Calculated properties

Zr₂GaC (No. 166) by HSE06 hybrid DFT => DOS within ~0.2 eV of EF 0.270 states/eV per atom, mean Fermi speed 6.361 10⁵ m/s
RuW₃CN₃ (No. 187), fixed NbW₃CN₃ cell by r2SCAN meta-GGA => DOS within ~0.2 eV of EF 0.587 states/eV per atom